Calculated properties

With optB86b-vdW, we obtain for GeO2 (P21/c) (remark: doubtful) a hole mass (harmonic mean over directions) of 7.049 m_e. With DFT (PBEsol), we obtain for CsMg2Cd2As3 (Pmmm) a hole mass (harmonic mean over directions) of 0.198 m_e. Calculations on a sheet of Pb2SeTe with DFT (PBEsol) (remark: doubtful) yield a hole mass (harmonic mean over directions) of 0.133 m_e. Calculations on AuCs2K3O2Te (P-4m2) with r2SCAN meta-GGA (remark: doubtful) yield a hole mass (harmonic mean over directions) of 1.852 m_e. Calculations on ytterbium oxysulfide (Yb2O2S) (P-3m1) (at 3 GPa) with r²SCAN-L (remark: 4f levels left out) yield a hole mass (harmonic mean over directions) of 1.010 m_e. Calculations on CaPbSnSrTe4 (P2/m) (+2% uniaxial strain along [010]) with GLLB-SC yield a hole mass (harmonic mean over directions) of 0.375 m_e. With TM, we obtain for MgO8Sb4 (P-1) a hole mass (harmonic mean over directions) of 1.515 m_e and a median energy of the optical transitions of 5.314 eV. Calculations on ordered Mg0.5Cd0.5S0.5Te0.5 (R3m) with DFT (PBEsol) yield a hole mass (harmonic mean over directions) of 0.264 m_e, a shear modulus (Hill average) of 14.85 GPa, a Young's modulus (Hill average) of 40.22 GPa, an elastic constant C11 of 70.55 GPa and an elastic constant C12 of 34.92 GPa. With mBEEF, we obtain for ordered MgSe0.5S0.5 (P-4m2) (-3% uniaxial strain along [100]) (remark: doubtful) a hole mass (harmonic mean over directions) of 0.704 m_e. Calculations on Li6PO5Br (F-43m) with DFT-LDA (remark: doubtful) yield a hole mass (harmonic mean over directions) of 2.456 m_e. With OFR2, we obtain for ordered InBr0.8I0.2 (C2/m) (remark: doubtful) a hole mass (harmonic mean over directions) of 0.315 m_e. With r²SCAN+rVV10, we obtain for Cs2I6NaYb (Fm-3m) (remark: doubtful) a hole mass (harmonic mean over directions) of 0.943 m_e. Calculations on O7Sb2Zn2 (C2/m) (+1.2% uniaxial strain along [001]) with r2SCAN meta-GGA yield a hole mass (harmonic mean over directions) of 2.835 m_e, an energy relative to the unstrained cell of -0.078 meV/atom and a uniaxial stress, positive in tension of 0.460 GPa. Calculations on AgAlBr3H (P1) with SCAN+rVV10 yield a hole mass (harmonic mean over directions) of 1.582 m_e. With r2SCAN meta-GGA, we obtain for NaO6ScTi2 (R3) (remark: doubtful) a hole mass (harmonic mean over directions) of 2.610 m_e. With DFT-LDA, we obtain for C5H5Cl3Zr (P21/m) (at 1.5 GPa) a hole mass (harmonic mean over directions) of 3.768 m_e. With DFT (PBEsol), we obtain for Cd2Mg4S5Se (P3m1) (+1.5% shear strain between [11-20] and [0001]) a hole mass (harmonic mean over directions) of 0.439 m_e, an energy relative to the unstrained cell of 0.248 meV/atom and a shear stress of 0.227 GPa. With vdW-DF3-opt1, we obtain for ordered Mg0.25Cd0.75S0.25Se0.75 (P3m1) (-3% biaxial strain in the (0001) plane) a hole mass (harmonic mean over directions) of 0.260 m_e. With DFT-LDA, we obtain for BaO8Zn7 (P3m1) (remark: doubtful) a hole mass (harmonic mean over directions) of 4.481 m_e. Calculations on Ba2O6SnTi (Fm-3m) with DFT (PBEsol) (remark: doubtful) yield a hole mass (harmonic mean over directions) of 1.101 m_e. With DFT (PBEsol), we obtain for chalcopyrite AgAlS2 (I-42d) (+4.5% shear strain between [110] and [001]) a hole mass (harmonic mean over directions) of 0.696 m_e, an energy relative to the unstrained cell of 3.356 meV/atom and a shear stress of 1.168 GPa. With r2SCAN meta-GGA, we obtain for AsLa3OS2 (C2/m) (remark: doubtful) a hole mass (harmonic mean over directions) of 1.748 m_e. Calculations on Cs2I6Th (Fm-3m) with DFT (PBEsol) (remark: doubtful) yield a hole mass (harmonic mean over directions) of 0.947 m_e. Calculations on Ga2AlB2N5 (R3m) (at 6 GPa) with r2SCAN meta-GGA yield a hole mass (harmonic mean over directions) of 0.711 m_e.